1. Cd₂MgS₄Zn in I4̄, no. 82: DFT-r2SCAN cell length a 5.708 Å, cell parameter along the c axis 11.34 Å
2. Ag₄Ca₅Zn, thin (101)-oriented layer, about 7 Å thick ({510} on the underlying cubic axes), with Au for the outermost Ag: DFT-PBEsol work function φ 3.31 eV
3. TiAl2 in I41/amd, Bi substituting for Ti, 1 in 8: DFT (LDA) (remark: doubtful: it includes the strain energy of another functional's geometry) substitution energy E_sub 3.41 eV
4. Ag₃Ca₄Rh in R3̄m, no. 166, Pd replacing Rh, 1 in 4: SevenNet-0 (machine-learned potential) substitution energy E_sub -0.71 eV
5. As₂Pd₇Zr(100) surface in I4/mmm, no. 139, 8.1 Å film: vdW-DF2 work function φ 4.92 eV
6. PbSSeSn in R3m, no. 160, neutral Sn vacancy (next to 6 Se), 32-atom cell, from the pure elements: DFT-r2SCAN (remark: doubtful: it includes the strain energy of another functional's geometry) energy of formation 0.76 eV
7. C₂TiV₂, thin (112̄0)-oriented layer, about 7 Å thick (on the ordered crystal's own axes), with Zr for the outermost Ti: DFT (LDA) density of states N(E) averaged over approximately EF ± 0.2 eV 0.771 states/eV per atom, largest on-site spin moment 0.000 μ_B
8. Cd₃SeTe₄Zn₂ in F222, no. 22, P replacing Te (next to 2 Cd and 2 Zn), 1 in 12: DFT-HSE06 calculated widest DOS gap near the Fermi level EF 1.513 eV, calculated energy separation between the highest filled and lowest empty states 0.000 eV
9. Mo₄Nb₃Ta₃W₄ in Cmmm, no. 65: DFT-HSE06 volume per atom 16.5 Å3/atom
10. Co₄MgY in F4̄3m, no. 216: SevenNet-l3i5 (machine-learned potential) bulk elastic modulus 107 GPa
11. AlNiSc₂(110) surface in P4/mmm, no. 123, 6.8 Å film: DFT-r2SCAN specific surface energy 1.49 J m⁻²
12. Ni₃RhSe₈ in P3̄m1, no. 164, two-dimensional crystal, 2 layers: DFT (LDA) calculated VBM–CBM gap 0.00 eV
13. BaTeSe2 in C2/c, (001) surface, 14.4 Å film: DFT-HSE06 CBM depth below vacuum 4.13 eV
14. AgTi₂ in I4/mmm, no. 139: DFT-PBEsol cell length a 2.891 Å, cell parameter along the c axis 11.91 Å [experimental value: a = 2.95 Å (MoSi2 type (C11b))]
15. VCrB2 in Amm2, neutral V vacancy, 28-atom cell: LAK density of states N(E) averaged over approximately EF ± 0.4 eV 0.382 states/eV per atom
16. copper(I) dicyanamide in Cmcm, no. 63: HSE06+D3(BJ) calculated widest DOS gap near the Fermi level EF 3.703 eV, calculated energy separation between the highest filled and lowest empty states 3.703 eV
17. Ca₂InPd₄Sn(101̄0) surface in P3̄m1, no. 164, 11.8 Å film: rMS-RPBEl (remark: doubtful: it includes the strain energy of another functional's geometry) specific surface energy 1.09 J m⁻²
18. HfSbTe4 in C2/m, sheet, 2 layers: rVV10 density of states N(E) averaged over approximately EF ± 0.2 eV 0.469 states/eV per atom
19. TiZrCoSi2 in F222: DFT-r2SCAN bulk elastic modulus 150 GPa
20. FeV2O4 in Fd-3m: DFT-HSE06 density of states N(E) averaged over approximately EF ± 0.4 eV 0.025 states/eV per atom, largest on-site spin moment 3.403 μ_B
21. AgAuTi₄ in P4/mmm, no. 123, neutral Ti-on-Au antisite, 24-atom cell, from the pure elements: DFT-PBEsol energy of formation 1.35 eV
22. Ag₂In₅Sn in Cm, no. 8: DFT-r2SCAN (remark: doubtful: it includes the strain energy of another functional's geometry) formation energy from the elements 0.06 eV atom⁻¹
23. FeGa₃Ge₂La₃ in P31m, no. 157, neutral La self-interstitial, 27-atom cell: r²SCAN+rVV10 density of states N(E) averaged over approximately EF ± 0.4 eV 0.485 states/eV per atom
24. HgMgSe₂ in Pmn2₁, no. 31: DFT-PBEsol G_VRH 14.44 GPa, modulus of elasticity (Hill average) 39.42 GPa, Voigt-Reuss-Hill Poisson ratio ν_VRH 0.364, polycrystalline longitudinal sound velocity 3.424 km s⁻¹, isotropic aggregate VS 1.581 km s⁻¹, θD from elastic constants 175.7 K
25. Fe₂Ni₃Pt₄(100) surface in C2/m, no. 12, 7.8 Å film: DFT-PBEsol density of states N(E) averaged over approximately EF ± 0.2 eV 1.006 states/eV per atom, spin polarization around the Fermi energy -43.58 %, largest on-site spin moment 3.215 μ_B
26. Co4NiCu in P-6, Pd substituting for Cu, 1 in 6: vdW-DF2 (remark: doubtful) total spin moment per cell 42.18 μ_B
27. Cr₃Ge₂Mo₂V in C2, no. 5: DFT-r2SCAN theoretical density 8.603 g/cc, nearest-neighbor distance averaged over all atoms 2.412 Å, average distance from Mo to its 14 nearest neighbors 2.745 Å, average distance from V to its 14 nearest neighbors 2.743 Å
28. CoNi2 in I41/amd, (001) surface, 15.5 Å film: DFT-r2SCAN total magnetic moment per atom 1.14 μB per atom
29. Cu₄MnPd in F4̄3m, no. 216, Mg replacing Mn, 1 in 4: v2-sregTM density of states N(E) averaged over approximately EF ± 0.4 eV 0.431 states/eV per atom, spin polarization around the Fermi energy -14.16 %, total spin moment per cell 13.24 μ_B, largest on-site spin moment 4.000 μ_B
30. AlAu in Pnma, no. 62, Ag replacing Au, 25% Ag: MS-PBEl (remark: doubtful: the cells may differ in a second way, such as a distortion that only some of them made, so their differences needn't come from the stated change) density of states N(E) averaged over approximately EF ± 0.4 eV 0.219 states/eV per atom
31. Mg₅Sc₄ in I4/mmm, no. 139: DFT-PBEsol density of states N(E) averaged over approximately EF ± 0.2 eV 1.153 states/eV per atom
32. AuPd₂Zn₃ in P4/mmm, no. 123, neutral Au-on-Pd antisite, 24-atom cell, from the pure elements: DFT-HSE06 (remark: doubtful: it includes the strain energy of another functional's geometry) energy of formation 1.04 eV